Calculated properties

compound  case  method  remark  result
β-Si3N4(0001) with respective NH2 and NH surface densities of 6.0 and 6.0 nm⁻²  reaction N-W(NtBu)2(NMe2)* + N2H4 → N-W(NtBu)2(NHNH2)* + HNMe2 (co-reactant's ligand exchange; following N-H* + W(NtBu)2(NMe2)2 → N-W(NtBu)2(NMe2)* + HNMe2; the grafted W is bonded to one NH of the surface), simulation box cross-sectional area: 1.50 nm2  transition-state theory on rev-vdW-DF2//r2SCAN+rVV10  r2SCAN+rVV10 missed its lab check on barriers  log_10 k(100 °C) for barrier crossing by the adsorbed reactant (k in s⁻¹) -0.1; log_10 k(200 °C) for barrier crossing by the adsorbed reactant (k in s⁻¹) 2.5; log_10 k(300 °C) for barrier crossing by the adsorbed reactant (k in s⁻¹) 4.2; log_10 k(400 °C) for barrier crossing by the adsorbed reactant (k in s⁻¹) 5.5
dried amorphous SiO2, with strained, exposed Si and 1.4 free OH per nm²  reaction O-H* + Si2Cl6 → O-Si(SiCl3)Cl2* + HCl (first ligand exchange; SiCl3 = trichlorosilyl), simulation box cross-sectional area: 1.45 nm2  transition-state theory on HSE06-D3(BJ)//r2SCAN+rVV10  r2SCAN+rVV10 missed its lab check on barriers; may bind too strongly, as part of the slab is held; one patch of a glass that a learned potential made  log_10 k(100 °C) for barrier crossing by the adsorbed reactant (k in s⁻¹) -1.4; log_10 k(200 °C) for barrier crossing by the adsorbed reactant (k in s⁻¹) 1.3; log_10 k(300 °C) for barrier crossing by the adsorbed reactant (k in s⁻¹) 3.0; log_10 k(400 °C) for barrier crossing by the adsorbed reactant (k in s⁻¹) 4.2
Si0.5Ge0.5(100)-(2×1):H (one H per dimer atom)  etch step (*Si)2(*SiH)Ge(OH) + H2O(g) + H2O(g) → (*Si)2Ge(OH)2 + *SiH2 + H2O(g) (H2O breaking the Ge-Si dimer bond, with a second H2O as the proton's relay), site: Ge, initial bonds: O 1.81 Å, Si 2.40 Å, Si 2.41 Å, Si 2.46 Å, bond broken: 2.46 Å, cell area: 1.22 nm²  transition-state theory on HSE06-D3(BJ)//r2SCAN+rVV10 with a ωB97M-V cluster correction  r2SCAN+rVV10 missed its lab check on barriers; a lower path may exist; one random arrangement of the alloy; the saddle may be that of another motion  log10 of the forward rate constant (s⁻¹) at 25 °C, starting from the adsorbed reactant -14.4; log10 of the forward rate constant (s⁻¹) at 250 °C, starting from the adsorbed reactant -3.0; log10 of the forward rate constant (s⁻¹) at 600 °C, starting from the adsorbed reactant 3.0
clean amorphous Al2O3 surface  etch step *AlF + HF(g) → *AlF-F + H (on 1 O) (HF splitting its H-F bond; once the site has reacted with 1 HF), at a site with one Al that starts bonded to F at 1.66, O at 1.71, O at 1.79 and O at 1.83 Å, 1.11 nm² cell  transition-state theory on HSE06-D3(BJ)//r2SCAN+rVV10  not checked against measurements; one patch of a glass that a learned potential made  log10 of the forward rate constant (s⁻¹) at 25 °C, starting from the adsorbed reactant 8.8; log10 of the forward rate constant (s⁻¹) at 250 °C, starting from the adsorbed reactant 10.5; log10 of the forward rate constant (s⁻¹) at 600 °C, starting from the adsorbed reactant 11.4
germanium (100)-(2×1) whose dimers each hold one SH and one hydrogen, with all SH on the same side of the row  etch step (*Ge)2(*GeH)Ge(SH) + HF(g) + HF(g) → (*Ge)(*GeH)GeF(SH) + *GeH + HF(g) (HF breaking the Ge-Ge back bond, with a second HF as the proton's relay), site Ge, bonds at the start: S 2.26 Å, Ge 2.45 Å, Ge 2.46 Å, Ge 2.50 Å, 1.28 nm² cell  transition-state theory on RPBE//r2SCAN+rVV10  r2SCAN+rVV10 missed its lab check on barriers  base-10 logarithm of the forward rate constant in s⁻¹ at 25 °C, with the adsorbed state as the initial state -12.1
N-adatom-decorated AlN(0001)-(2×2) covered with H apart from the reacting site  reaction SiH3* + H* → SiH4(g) (recombinative desorption) at an adatom and the nearest rest atom (N-SiH3 and Al-H), slab model with a 1.00 nm² lateral cell  transition-state theory on HSE06-D3(BJ)//r2SCAN+rVV10  r2SCAN+rVV10 missed its lab check on barriers; the products lie above the transition state  log10 of the rate coefficient for crossing the barrier, in s⁻¹, at 1100 °C 1.7; log10 of the rate coefficient for crossing the barrier, in s⁻¹, at 1350 °C 3.4; log10 of the rate coefficient for crossing the barrier, in s⁻¹, at 1600 °C 4.6
otherwise adsorbate-free Ge(111)-2×2 with adatoms  reaction F* + H* → HF(g) (recombinative desorption) at an adatom and the nearest rest atom (Ge-F and Sn-H), slab model with a 1.66 nm² lateral cell  transition-state theory on rev-vdW-DF2//r2SCAN+rVV10  r2SCAN+rVV10 missed its lab check on barriers  log10 of the rate coefficient for crossing the barrier, in s⁻¹, at 300 °C 5.2; log10 of the rate coefficient for crossing the barrier, in s⁻¹, at 400 °C 6.4; log10 of the rate coefficient for crossing the barrier, in s⁻¹, at 500 °C 7.3
NH2- and H-passivated Si(100)-2×1 with one of each per dimer, lined up on opposite sides of the dimer row  reaction N-H* + AlCl3 → N-AlCl2* + HCl (first ligand exchange), simulation box cross-sectional area: 1.18 nm2  transition-state theory on r2SCAN+rVV10  this method missed its lab check on barriers; the products lie above the transition state; the saddle may be that of another motion  log_10 k(100 °C) for barrier crossing by the adsorbed reactant (k in s⁻¹) 1.9; log_10 k(200 °C) for barrier crossing by the adsorbed reactant (k in s⁻¹) 4.4; log_10 k(300 °C) for barrier crossing by the adsorbed reactant (k in s⁻¹) 6.0; log_10 k(400 °C) for barrier crossing by the adsorbed reactant (k in s⁻¹) 7.2
N-adatom-decorated InN(0001)-(2×2) covered with H apart from the reacting site  reaction C2H5* + H* → C2H6(g) (recombinative desorption) at an adatom and the nearest rest atom (N-C2H5 and In-H), slab model with a 1.30 nm² lateral cell  transition-state theory on RPBE//r2SCAN+rVV10  r2SCAN+rVV10 missed its lab check on barriers  log10 of the rate coefficient for crossing the barrier, in s⁻¹, at 400 °C -12.5; log10 of the rate coefficient for crossing the barrier, in s⁻¹, at 550 °C -7.6; log10 of the rate coefficient for crossing the barrier, in s⁻¹, at 700 °C -4.2